Computed values

Within vdW-DF2, MnPt7 (No. 65) (+1.5% biaxial strain parallel to (001)) is found to have a density of states within about 0.2 eV of the Fermi energy of 1.160 states/eV per atom, a spin polarization around the Fermi energy of 17.70 % and a highest spin magnetic moment among all atomic sites of 3.837 μ_B.
NiRu6Al (No. 123) was studied in LDA, where its density of states within about 0.2 eV of the Fermi energy equals 1.267 states/eV per atom.
Hf4Fe3Zn (No. 123) was studied in mBEEF (remark: doubtful), where its density of states within about 0.2 eV of the Fermi energy equals 0.262 states/eV per atom.
Ta2Ni3 (No. 129) (-0.5% biaxial strain parallel to (001)) was studied in GGA-PBEsol, where its density of states within about 0.2 eV of the Fermi energy equals 0.496 states/eV per atom, its total energy per atom referenced to zero strain equals 0.804 meV per atom and its average of the two in-plane principal stresses (tension taken as positive) equals -1.894 GPa.
TaW3 (No. 71) (-3% biaxial strain parallel to (100)) was studied in EV93, where its density of states within about 0.2 eV of the Fermi energy equals 0.376 states/eV per atom and its mean magnitude of the group velocity on the Fermi surface equals 7.674 10⁵ m/s.
Within GGA-PBEsol, full-Heusler VCo2Ga is found to have a density of states within about 0.2 eV of the Fermi energy of 0.493 states/eV per atom, a mean magnitude of the group velocity on the Fermi surface of 2.373 10⁵ m/s, a spin polarization around the Fermi energy of 82.31 %, a G_H of 95.53 GPa, a Young's modulus (Voigt–Reuss–Hill average) of 250.9 GPa and a C11 of 297.5 GPa.
TiZnSn (No. 194) (at the lattice parameters of TiZnAl) was studied in PBEsol+SOC, where its density of states within about 0.2 eV of the Fermi energy equals 1.028 states/eV per atom.
Within LDA, AsP3 (No. 160) (under biaxial strain of -2.25% in the (0001) plane, other dimensions fixed) is found to have a density of states within about 0.2 eV of the Fermi energy of 0.241 states/eV per atom and a mean magnitude of the group velocity on the Fermi surface of 6.323 10⁵ m/s.
Within LDA, HfIr (No. 123) is found to have a density of states within about 0.2 eV of the Fermi energy of 0.795 states/eV per atom, a mean magnitude of the group velocity on the Fermi surface of 5.089 10⁵ m/s, a G_H of 70.47 GPa, a Young's modulus (Voigt–Reuss–Hill average) of 193.2 GPa, a C11 of 326.0 GPa and a C12 of 183.2 GPa.
Within OFR2, Hf3TiN2 (Amm2) (+1% biaxial strain in the (001) plane) is found to have a density of states within about 0.2 eV of the Fermi energy of 0.448 states/eV per atom.
Within WC, Ir2Co3Rh (Pmm2) is found to have a density of states within about 0.2 eV of the Fermi energy of 1.341 states/eV per atom, a spin polarization around the Fermi energy of -21.00 % and a highest spin magnetic moment among all atomic sites of 1.714 μ_B.
Hf3VFe4 (P4/mmm) was studied in r²SCAN (remark: doubtful), where its density of states within about 0.2 eV of the Fermi energy equals 0.595 states/eV per atom, its spin polarization around the Fermi energy equals 12.84 %, its G_H equals 70.01 GPa, its Young's modulus (Voigt–Reuss–Hill average) equals 176.7 GPa, its C11 equals 224.9 GPa and its C12 equals 47.54 GPa.